## solid Dy(thd)3(bipy), 2 formula units per primitive cell of the P-1 molecular crystal
PBE0-D4//rev-vdW-DF2 results
remark: the same calculation in rev-vdW-DF2 missed its lab check on differences between like compounds; melting and decomposition are ignored; this method overstates metal-organics' vapor pressures, on average over tenfold
log₁₀(P$_{sat}$/Pa) at 25 °C: -6.9
log₁₀(P$_{sat}$/Pa) at 175 °C: 3.1
log₁₀(P$_{sat}$/Pa) at 225 °C: 5.0
log₁₀(P$_{sat}$/Pa) at 275 °C: 6.6
sublimation point at 1 Torr: 428 K

## gaseous BMe3(thf), name: trimethyl(tetrahydrofuran)boron
ωB97M-V//ωB97X-D3(BJ) results
energy change on structural relaxation of the cation after vertical ionization: -1.39 eV

## SiH3(NiPr2) adsorbed on aminated monoclinic HfO2(001), with 3.8 bridging NH2 and 3.8 bridging OH per nm², coverage 0.95 per nm², intact
rev-vdW-DF2//r2SCAN+rVV10 results
remark: not checked against measurements; the surface is metastable, as it has a lower form
adsorption energy, negative when adsorption is favourable: -0.61 eV

## hydroxyl-covered (0001) face of alpha-Al$_{2}$O$_{3}$ bearing 15.3 bridged OH groups per square nanometre, C atom (in C2H5Ga; bonded to 2 H, C and Ga) of the adsorbed product of the step O-H* + O-GaEt2* → (O)2GaEt* + C2H6 (earlier: GaEt3 binds at O-H and loses Et as C2H6), 0.73 nm⁻² coverage
r2SCAN on r2SCAN+rVV10 geometries results
remark: the product may have lower forms
ground-state Bader charge of C: -0.34 e
Bader atomic charge q(C) in the core-hole final state, hole charge counted: -1.15 e
change in adsorbate Bader electron population from the ground state to the core-hole state (overestimates electron transfer): 0.20

## aqueous cleavage of the Si-O bond of SiF3-OAl(OH)3⁻ (a cluster model of a silicate of Al) by water, neat H₂O, associative path, 3 added explicit H₂O
ωB97M-V/SMD//B3LYP-D4 results
remark: this method missed its lab check; includes the metal's uptake of water; the metal may hold too few waters; forms with a further bridge, which can be much lower, were left out
free energy of adduct intermediate IM3 with respect to the isolated reactants at 25 °C: 10.3 kJ mol⁻¹
ΔG‡ of TS4 measured from the separated reactants (Si–O bond-forming step, 25 °C): 30.1 kJ mol⁻¹
G$_{rel}$ of the 4th intermediate (adduct, 25 °C, separated reactants as reference): 24.7 kJ mol⁻¹
Gibbs free energy of the fifth intermediate (adduct) relative to the separated reactants at 25 °C: 34.2 kJ mol⁻¹
ΔG‡ of the Si-O bond-breaking transition state TS6 with respect to the separated reactants at 25 °C: 48.0 kJ mol⁻¹
product-complex free energy at 25 °C, referenced to the free reactants: 14.4 kJ mol⁻¹

## amorphous In-Zn oxide (In:Zn = 1:1), In atom (with a share of the trapped electrons; neighbours O at 2.11, 2.22, 2.27 and 2.34 Å; nearest metal Zn at 2.57 Å; 1.97 Å from the defect) at an O vacancy with one H 2.0 Å away (charge -1; as H on metal; the missing O was bonded to 3 In and 1 Zn; the metals nearest to the vacant site are Zn at 1.5 Å, In at 2.0 Å, In at 2.3 Å, In at 2.8 Å and In at 3.0 Å)
r²SCAN results
remark: a learned potential made the glass; it may ionize in a larger cell; metals trap two of the electrons, and in HSE06 such forms are almost never as stable as charge +1
change in s-orbital occupation in the atomic sphere relative to the same atom in the defect-free structure: 0.18

## inward transport of fluorine atoms at the (110)-oriented copper surface, 1.8 fluorine atoms per square nanometre, from its most stable site on the surface to its most stable site 2.15 to 4.3 Å down
r2SCAN+rVV10 on rescaled rev-vdW-DF2 geometries results
remark: not checked against measurements; has an imaginary mode, so a lower structure may lie near; a whole plane shifted sideways, so it may depend on the slab's size; the saddle leads to a state with a displaced host atom
overall energy barrier without zero-point correction: 3.49 eV

## pristine monoclinic ZrO$_{2}$(-111), F atom (bonded to Si; F-Si 1.63 Å) of intact adsorbed SiF4, 0.75 nm⁻² coverage
r2SCAN ΔSCF on r2SCAN+rVV10 geometries results
remark: not checked against measurements; at best metastable, as a reacted form is lower
F 1s core-level shift (CLS) from the line of F bound to Si in gas-phase SiF$_{4}$: -4.07 eV
initial-state contribution to the F 1s core-level shift relative to F bonded to Si in gas-phase SiF$_{4}$: -2.26 eV
final-state contribution to the F 1s core-level shift relative to F bonded to Si in gas-phase SiF$_{4}$: -1.81 eV

## substitutional Mn on the Al site of the Σ9(221)[1-10] symmetric tilt grain boundary in CsCl-type RuAl, 1.25 at/nm² of solute
r2SCAN + Landauer transport results
remark: this method missed its lab check on pure metals' clean boundaries; the solute hardly binds there; the solute's site lies off the boundary plane; what a magnetic solute adds depends strongly on the functional; may not be converged
AR_↑: 1.92 fΩ m²
AR_↓: 1.92 fΩ m²

## Al(CH$_{3}$)$_{3}$Cl* + TiCl$_{3}$* → Al(CH$_{3}$)$_{2}$Cl* + Ti(CH$_{3}$)Cl$_{3}$* step on the (110) surface of Al$_{3}$Ti with Al termination
r2SCAN+rVV10//rev-vdW-DF2 results
remark: the same calculation in rev-vdW-DF2 missed its lab check; may include the slab's own magnetism; the path's real top is probably higher; only an estimate, as no saddle converged
E$_{a}$ relative to separately adsorbed reactants: 0.11 eV

## wurtzite CdSe (P63mc) with Cl on 2.78% of the Se sites (4.9×10²⁰ cm⁻³), periodic array of neutral dopants, at the undoped r2SCAN+rVV10 lattice, no spin-orbit coupling
r²SCAN results
remark: the same calculation in HSE06 missed its lab check
calculated dopant-induced band-gap change ΔE$_{g}$ between host-derived band edges: -0.032 eV

## O interstitial near the o-Hf$_{0.5}$Zr$_{0.5}$O$_{2}$(100)/a-SiO$_{2}$ interface, within amorphous SiO$_{2}$, 4.8 Å off interface 1, attached to 2 Si in charge state q = 0, to 2 Si in charge state q = -2
TASK results
remark: one site in one model; the defect moves or rebonds away from this site; its depth differs with its charge; the same calculation in HSE06 missed its lab check
Hubbard U of the defect level, U_eff, with q = -1 as the middle charge state: 0.27 eV

## a-InGaZnO (In:Ga:Zn = 1:4:1), O atom (bonded to 2 Ga and 1 Zn; 3.31 Å from the defect) at an O vacancy holding two H (charge +2; as one H on metal and a hydroxyl; the missing O was bonded to 3 Ga; nearest metals Ga at 1.5 Å, Zn at 2.9 Å, Ga at 3.0 Å, Ga at 3.0 Å and Ga at 3.0 Å)
HSE06 on r2SCAN geometries results
remark: such values missed their lab check; a learned potential made the glass; includes a lasting rearrangement of the glass
C_Q (e²qQ/h) of ¹⁷O: 5.66 MHz

## bare anatase TiO2(101), F atom (bonded to Xe, and to Ti of the surface) of intact adsorbed XeF2, coverage 0.86 per nm²
r2SCAN ΔSCF on r2SCAN+rVV10 geometries results
remark: not checked against measurements; at best metastable, as a reacted form is lower; less sure, as electrons probably drifted into a level that the hole pulls down
F 1s core-level shift (CLS) from the line of F bound to Xe in gas-phase XeF$_{2}$: -0.30 eV
final-state contribution to the F 1s core-level shift relative to F bonded to Xe in gas-phase XeF$_{2}$: -1.50 eV

## β-Si$_{3}$N$_{4}$(0001) surface with 6.0 NH$_{2}$/nm² and 6.0 NH/nm², reaction N-H* + SiH3Me → N-SiH2Me* + H2 (first ligand exchange), 1.50 nm² supercell
transition-state theory on HSE06-D3(BJ)//r2SCAN+rVV10 results
remark: r2SCAN+rVV10 missed its lab check on barriers
log10(k$_{f}$/s⁻¹) at 300 °C starting from the adsorbed pre-reaction complex: -0.3
log10(k$_{f}$/s⁻¹) at 400 °C starting from the adsorbed pre-reaction complex: 1.4

## aqueous-phase HF attack cleaving the Hf–N linkage of the Hf(OH)$_{3}$-NH$_{2}$ cluster representing an oxidized hafnium nitride surface, with 3 extra explicit water molecules and 1 M etchant, route where the new group first attaches to the metal
ωB97M-V/SMD//B3LYP-D4 results
remark: this method missed its lab check; the metal has fewer neighbors than in many solids, so may react far more easily than its film; the metal may hold too few waters; ωB97M-V's barriers on metals are below measured ones
gas-phase electronic contribution to the activation free energy at 25 °C: 49.5 kJ mol⁻¹
continuum solvation component of the Gibbs free energy barrier at 25 °C: -8.8 kJ mol⁻¹
ZPE contribution to ΔG‡ at 25 °C: 4.8 kJ mol⁻¹
thermal enthalpy contribution to the Gibbs free energy of activation at 25 °C: -3.8 kJ mol⁻¹
entropic barrier −TΔS‡ at 25 °C: 8.8 kJ mol⁻¹